According to DFT-r2SCAN, WMnSrBaO₆ [F4̄3m] (at 12 gigapascals) (remark: doubtful: the k-mesh, or the interpolation on it, may be too coarse) has a largest spin moment on one atom of 3.784 μB.